Simulation summary

Compound	Symmetry	Case	Method	Remark	Result
Ca1 Zn1	Cmcm	(010) facet	RPBE	on (010), next to Ca and Zn	ΔE‡(N2* dissociation, RPBE) 1.45 eV; DFT-RPBE N2 dissociation barrier starting from the gas-phase molecule 1.31 eV; RPBE energy of N2 fragments coadsorbed on neighboring sites -0.64 eV; RPBE transition-state energy for N2 dissociation 1.315 eV
Al1 Co1 Sc1	Amm2	(100) facet	RPBE	on the Sc side of (100), next to Al and Sc	ΔE‡(N2* dissociation, RPBE) 1.32 eV
Ir7 Ru1	Fm-3m	(111) facet	RPBE	on the RuIr3 side of (111), next to Ir and Ru	ΔE‡(N2* dissociation, RPBE) 2.67 eV; DFT-RPBE N2 dissociation barrier starting from the gas-phase molecule 2.37 eV; RPBE energy of N2 fragments coadsorbed on neighboring sites 0.64 eV; RPBE transition-state energy for N2 dissociation 2.369 eV
Cu2 Sc1 Si2	I4/mmm	(103) facet	RPBE	on (103), next to Sc and Si	ΔE‡(N2* dissociation, RPBE) 1.61 eV; DFT-RPBE N2 dissociation barrier starting from the gas-phase molecule 1.47 eV; RPBE transition-state energy for N2 dissociation 1.472 eV
Co1 Ga8 Y2	P4/mmm	(001) facet	RPBE	on the YGa side of (001), next to Ga and Y	ΔE‡(N2* dissociation, RPBE) 2.40 eV; DFT-RPBE N2 dissociation barrier starting from the gas-phase molecule 2.19 eV; RPBE transition-state energy for N2 dissociation 2.192 eV
B2 Ru3 Tm1	P6/mmm	(10-10) facet	RPBE	on the TmRu side of (10−10), next to Ru and Tm	ΔE‡(N2* dissociation, RPBE) 1.32 eV; DFT-RPBE N2 dissociation barrier starting from the gas-phase molecule 0.21 eV; RPBE energy of N2 fragments coadsorbed on neighboring sites -0.98 eV; RPBE transition-state energy for N2 dissociation 0.209 eV
Ti4CH3	R-3m	(0001) facet	RPBE	on the Ti side of (0001), next to Ti	ΔE‡(N2* dissociation, RPBE) 0.62 eV; RPBE energy of N2 fragments coadsorbed on neighboring sites -5.38 eV; RPBE transition-state energy for N2 dissociation -2.66 eV
Al2 Co1 Mn1	P4/mmm	(102) facet	RPBE	on (102), next to Al and Mn	ΔE‡(N2* dissociation, RPBE) 1.24 eV; DFT-RPBE N2 dissociation barrier starting from the gas-phase molecule 1.08 eV; RPBE energy of N2 fragments coadsorbed on neighboring sites -0.37 eV; RPBE transition-state energy for N2 dissociation 1.08 eV
N2 Sc1 Ti2	Immm	(103) facet	RPBE	on (103), next to Sc and Ti	ΔE‡(N2* dissociation, RPBE) 0.64 eV; RPBE energy of N2 fragments coadsorbed on neighboring sites -1.46 eV
MnGaGe	P4/nmm	(111) surface	RPBE	on (111), next to Ga, Ge and Mn	ΔE‡(N2* dissociation, RPBE) 2.64 eV; DFT-RPBE N2 dissociation barrier starting from the gas-phase molecule 2.43 eV; RPBE energy of N2 fragments coadsorbed on neighboring sites 0.86 eV; RPBE transition-state energy for N2 dissociation 2.428 eV
Re1 Ti2	P-3m1	(0001) facet	RPBE	on (0001), next to Re and Ti	ΔE‡(N2* dissociation, RPBE) 0.04 eV; RPBE energy of N2 fragments coadsorbed on neighboring sites -3.61 eV
Ge8 V11	Pnma	(100) facet	RPBE	on (100), next to V	ΔE‡(N2* dissociation, RPBE) 1.03 eV
Fe21Al2B6	Fm-3m	(111) surface	RPBE	on (111), next to Al and Fe	ΔE‡(N2* dissociation, RPBE) 0.65 eV; DFT-RPBE N2 dissociation barrier starting from the gas-phase molecule 0.39 eV; RPBE energy of N2 fragments coadsorbed on neighboring sites -1.09 eV; RPBE transition-state energy for N2 dissociation 0.392 eV
Al1 Si1 Zr4	I422	(101) facet	RPBE	on the first side of (101), next to Al and Zr	ΔE‡(N2* dissociation, RPBE) 0.54 eV; RPBE energy of N2 fragments coadsorbed on neighboring sites -3.48 eV
Ga1 N2 Zr4	P6_3/mmc	(0001) facet	RPBE	on (0001), next to Zr	ΔE‡(N2* dissociation, RPBE) 0.70 eV; RPBE energy of N2 fragments coadsorbed on neighboring sites -4.67 eV
In1 Tc1 Zr2	P4/mmm	(001) facet	RPBE	on the Zr side of (001), next to Tc and Zr	ΔE‡(N2* dissociation, RPBE) 0.29 eV; RPBE energy of N2 fragments coadsorbed on neighboring sites -4.73 eV
Pt3 W5	Cmmm	(221) facet	RPBE	on (221), next to W	ΔE‡(N2* dissociation, RPBE) 0.54 eV
In2 N1 Sr4	I4_1/amd	(101) facet	RPBE	on (101), next to N and Sr	ΔE‡(N2* dissociation, RPBE) 1.33 eV; DFT-RPBE N2 dissociation barrier starting from the gas-phase molecule 1.13 eV; RPBE transition-state energy for N2 dissociation 1.134 eV
Na2MgSn	P63/mmc	(0001) surface	RPBE	on (0001), next to Mg, Na and Sn	ΔE‡(N2* dissociation, RPBE) 3.88 eV; DFT-RPBE N2 dissociation barrier starting from the gas-phase molecule 3.80 eV; RPBE energy of N2 fragments coadsorbed on neighboring sites 2.18 eV; RPBE transition-state energy for N2 dissociation 3.802 eV
Ga4 La1 Pt6	P-6m2	(20-21) facet	RPBE	on the Ga side of (20−21), next to Ga, La and Pt	ΔE‡(N2* dissociation, RPBE) 2.97 eV; DFT-RPBE N2 dissociation barrier starting from the gas-phase molecule 2.85 eV; RPBE energy of N2 fragments coadsorbed on neighboring sites 2.65 eV; RPBE transition-state energy for N2 dissociation 2.855 eV
Ag1 In3 Na2	Pmm2	(100) facet	RPBE	on the first side of (100), next to In and Na	ΔE‡(N2* dissociation, RPBE) 4.00 eV; DFT-RPBE N2 dissociation barrier starting from the gas-phase molecule 3.92 eV; RPBE energy of N2 fragments coadsorbed on neighboring sites 2.89 eV; RPBE transition-state energy for N2 dissociation 3.924 eV